- an N dangling bond (backed by three Si) near the interface of Si3N4 on Si(111), 5.2 Å into the amorphous Si3N4 from interface 1, total charge 0, reaction: N-H → bare N + H on a nearby anion: HSE06 hybrid DFT (remark: one path at one site in one model; not checked against measurements) forward barrier height 0.80 eV, barrier height for the reverse reaction 0.51 eV, ΔE = E_final − E_initial 0.29 eV
- O vacancy close to the SiO₂/GaN interface for the two polar orientations of GaN, 3.0 Å into the amorphous SiO2 from interface 1, the Ga face, (0001), of GaN against SiO2, total charge 0, reaction: among the atoms of Si-Si + HF, a step that breaks Ga-F, Si-Si and O-H and forms Ga-H, Si-F and Si-F: r2SCAN+rVV10 (remark: one path at one site in one model; a more direct path may be much lower; more than one step, with one saddle converged; not checked against measurements) forward barrier height 1.32 eV, barrier height for the reverse reaction 2.50 eV
- a regular Hf-O bond near the interface of HfO2 on Si(001), 1.7 Å into the amorphous HfO2 from interface 1, the upper (001) face of Si against HfO2, total charge 0, reaction: among the atoms of Hf-O + H2O, a step that breaks Si-O, Hf-O and O-H and forms Si-O, Si-O and O-H: HISS (remark: one path at one site in one model; a more direct path may be much lower; more than one step, with one saddle converged; not checked against measurements) forward barrier height 1.62 eV
- a Si dangling bond (backed by two Si and one O) near the interface of Al2O3 on Si(001), 0.6 Å into the Si from interface 2, the lower (001) face of Si against Al2O3, total charge 0, reaction: Si-F + H2O → Si-OH + HF: r2SCAN+rVV10 (remark: one path at one site in one model; an end point may not be fully relaxed; not checked against measurements) forward barrier height 1.94 eV
- an N dangling bond (backed by three Ga) near the interface of SiO2 on the polar faces of Al0.25Ga0.75N, 1.0 Å into the Al0.25Ga0.75N from interface 2, the N face, (000-1), of Al0.25Ga0.75N against SiO2, total charge 0, reaction: N-H + H′2 → N-H′ + HH′: HISS (remark: one path at one site in one model; not checked against measurements) forward barrier height 3.64 eV, barrier height for the reverse reaction 3.64 eV, ΔE = E_final − E_initial 0.00 eV
- unsaturated bond on a Ge atom bonded to three other Ge atoms, close to the interface of GeO₂ on Ge(001), 1.5 Å into the Ge from interface 2, total charge 0, reaction: Ge-H + HF → Ge-F + H2: RPBE (remark: one path at one site in one model; the reactants have a lower arrangement; not checked against measurements) forward barrier height 1.49 eV, ΔE = E_final − E_initial -0.03 eV
- regular Si-O bond near the interface of SiO₂-covered Si₀.₅Ge₀.₅(001) strained to the Si lattice constant, 0.8 Å into the amorphous SiO2 from interface 1, total charge 0, reaction: Si-O + H2 → Si-H + H-O: RPBE (remark: one path at one site in one model; not checked against measurements) forward barrier height 3.03 eV, barrier height for the reverse reaction 0.64 eV, ΔE = E_final − E_initial 2.39 eV
- an O vacancy near the interface of SiO2 on the polar faces of 4H-SiC, 3.1 Å into the amorphous SiO2 from interface 1, the Si face, (0001), of 4H-SiC against SiO2, total charge 0, reaction: Si-Si + a free H atom → Si• + H-Si, or a bridge of H: HISS (remark: one path at one site in one model; the reactants have a lower arrangement; not checked against measurements) forward barrier height 1.16 eV, ΔE = E_final − E_initial -1.22 eV
- regular In-O bond near the interface of Al₂O₃ on cation-terminated In₀.₅Ga₀.₅As(001), 0.5 Å into the amorphous Al2O3 from interface 1, the upper cation-terminated (001) face of In0.5Ga0.5As against Al2O3, total charge 0, reaction: among the atoms of In-O + H2, a step that breaks As-In, As-In, Ga-O, In-O and H-H and forms In-O, In-O, Ga-H and O-H: HISS (remark: one path at one site in one model; a more direct path may be much lower; not checked against measurements) forward barrier height 0.67 eV
- regular Hf-O bond in the near-interface region of HfO₂ on the (110) surface of GaAs, 1.8 Å into the amorphous HfO2 from interface 1, the upper (110) face of GaAs against HfO2, total charge 0, reaction: Hf-O + H2 → Hf-H + H-O: HSE06 hybrid DFT (remark: one path at one site in one model; the reactants have a lower arrangement; not checked against measurements) forward barrier height 1.03 eV
- near-interface Ge dangling bond with two Si and one Ge back-bonds at SiO₂ on strain-relaxed Si₀.₇₅Ge₀.₂₅(001), 1.4 Å into the Si0.75Ge0.25 from interface 1, total charge +1, reaction: Ge-H + H on an anion → bare Ge + H2: HISS (remark: one path at one site in one model; the reactants have a lower arrangement; the same calculation in HSE06 missed its lab check) forward barrier height 0.22 eV, ΔE = E_final − E_initial -0.15 eV
- an O vacancy near the interface of SiO2 on relaxed Si0.25Ge0.75(001), 0.1 Å into the Si0.25Ge0.75 from interface 1, total charge +1, reaction: Si-H-Si → Si-Si + H on a nearby anion: HISS (remark: one path at one site in one model; not checked against measurements) forward barrier height 2.15 eV
- Si dangling-bond site (neighbours: two O, one Ge) near the SiO₂-on-Ge(001) interface, 1.1 Å into the amorphous SiO2 from interface 2, total charge 0, reaction: Si• + HCl → Si-Cl + H: HISS (remark: one path at one site in one model; not checked against measurements) forward barrier height 0.26 eV
- intact Zn-O bond near the interface of a-Al₂O₃ on ZnO(11-20), 0.1 Å into the ZnO from interface 1, total charge 0, reaction: Zn-O + H2 → Zn-H + H-O: r2SCAN meta-GGA (remark: one path at one site in one model; the reactants have a lower arrangement; not checked against measurements) forward barrier height 0.15 eV, ΔE = E_final − E_initial -0.25 eV
- N DB (backed by 2 Si) near the Si(110)/nitrided SiO₂ interface, 0.3 Å into the amorphous SiO2 from interface 2, total charge -1, reaction: N-H + H in a bond of the channel → bare N + H2: r2SCAN meta-GGA (remark: one path at one site in one model; the bonds that change differ from those named; not checked against measurements) forward barrier height 1.22 eV, barrier height for the reverse reaction 0.71 eV, ΔE = E_final − E_initial 0.51 eV
- O vacancy near the amorphous SiO₂/β-Ga₂O₃(-201) interface, 2.9 Å into the β-Ga2O3 from interface 1, total charge 0, reaction: the O vacancy + H2 → 2 H on its cations: r2SCAN meta-GGA (remark: one path at one site in one model; not checked against measurements) forward barrier height 0.38 eV, barrier height for the reverse reaction 1.41 eV, ΔE = E_final − E_initial -1.03 eV